Computed values

crystal; symmetry; case; method; remark; ¹⁷⁷Hf isotropic hyperfine parameter a_iso [MHz]; dipolar ¹⁷⁷Hf hyperfine coupling constant T (A∥ = a_iso + 2T) [MHz]
HfO2; Pca21; Mg on Hf's site next to Sc on Hf's site, charge 0, spin 1/2, about C1 symmetry, nucleus: Hf with 7 O at 2.03 to 2.26 Å, 4.61 Å from the atom with the most spin; r2SCAN on HSE06 geometries; "a lower, rearranged state exists; the electron may be partly the host's own; the isotropic part lacks core polarization"; 4.03; 1.55